Simulation summary

With HSE06-D3(BJ)//r2SCAN+rVV10, we obtain for the ligand transfer F* + SiCl3(CH3) → Cl* + SiFCl2(CH3), which hands Cl to a top Si atom (originally bonded to 3 N and 1 F) on β-Si3N4(0001) with 6.0 F and 6.0 NH per nm² (1.50 nm² cell) (remark: not checked against measurements) an E_ads of the reactant prior to reaction (more negative = stronger binding) of -0.49 eV, a ΔE_rxn (separated reactants → separated products) of 0.06 eV, an energy change from the separated reactants to the products as adsorbed, desorption not included of -0.44 eV and a desorption energy of the volatile product of 0.50 eV.

With PBEsol on rescaled r2SCAN geometries, we obtain for a free-standing 0.62 nm thick (010) film of orthorhombic titanium disilicide (Fddd) (shortest axis: a, longest axis: c, atomic layers: 9, termination: Si on both faces (cut 0.72 Å above the next Ti layer), top-face adsorbate: ordered F, coverage: 4.9 atoms/nm²) (remark: this method missed its lab check on elements' work functions) an average work function of the top and bottom surfaces of 5.21 eV.

Calculations on the elementary step SiICH3* + * → SiCH3* + I* on Mo5Si3(110) with Si termination with optB88-vdW//rev-vdW-DF2 (remark: not checked against measurements) yield a reaction energy relative to isolated adsorbed species, without coadsorbate interactions of -0.62 eV.

Calculations on a C atom (in CH3; bonded to 3 H, and to Ti of the surface) of the adsorbed product of the step AlMe3 → AlMe2* + Me* on bare TiN(100) (coverage 0.86 per nm²) with r2SCAN ΔSCF on r2SCAN+rVV10 geometries (remark: not checked against measurements; the program warned about the relaxation's electronic state; the product may have lower forms) yield a ΔBE(C 1s) vs. C bonded to 3 H and Al in AlMe3(g) (adsorbate-free surface work function added) of -3.68 eV, an initial-state part of the C 1s shift (relative to C bonded to 3 H and Al in gaseous AlMe3, after adding the adsorbate-free surface's work function) of -1.14 eV and a final-state (screening) part of the C 1s shift (relative to C bonded to 3 H and Al in gaseous AlMe3, after adding the adsorbate-free surface's work function) of -2.54 eV.

Calculations on an In atom (bonded to 6 O at 2.09 to 2.37 Å) in amorphous In-Zn-O with In:Zn = 2:1 (defect-free, melt-quenched sample 3) with LAK on r2SCAN geometries (remark: such values missed their lab check, which had only other elements; a learned potential made the glass) yield a QCC C_Q for In-115 of -224 MHz.

With PBEsol ΔSCF on r2SCAN+rVV10 geometries, we obtain for a C atom (bonded to 3 H and C; C-C 1.51 Å) of intact adsorbed Ru(EtCp)2 on bare Mo(110) (coverage 0.89 per nm²) (remark: not checked against measurements; partly dissociated, with a bond stretched by over 18%) a core-level C 1s binding-energy shift (relative to C bonded to 3 H and C in gaseous Ru(EtCp)2, after adding the adsorbate-free surface's work function) of -0.77 eV.

Calculations on the reaction Ru(acac)2(CO)2* → Ru(acac)(CO)2* + acac* on Al-terminated RuAl(100) precovered with 2.5 CH3 per nm² (1.61 nm² cell, acac: acetylacetonate) with rev-vdW-DF2 (remark: this method missed its lab check on clean surfaces' barriers; any barrier to entering the layer is left out) yield a TS energy vs. gas-phase reactant of -3.51 eV.

With PBEsol on HSE06 geometries, we obtain for a pair made of a zinc dopant on an indium site and a zirconium dopant on an indium site in bixbyite indium(III) oxide (Ia-3) (charge +1, spin 1/2, on the In site with 6 O at a mean 2.19 Å and the In site with 6 O at a mean 2.19 Å, about C1 symmetry, nucleus: O with 4 In at 2.15 to 2.27 Å, 2.66 Å from the atom with the most spin) an a_iso(¹⁷O) of -7.17 MHz, an A_dip(¹⁷O) (A∥ = A_iso + 2A_dip) of -21.3 MHz, a C_Q(¹⁷O) of -1.36 MHz and a ∫(ρ↑ − ρ↓) dV over the atom's Voronoi cell of 0.133 electrons.